DFT results

Al5Cd in No. 10, (0 0 1)-oriented surface, 21.6 Å thick film; WC; electron work function: 4.0 eV
PtAu in R-3m, (10-10) surface, 5.7 Å film; r²SCAN; electron work function: 5.5 eV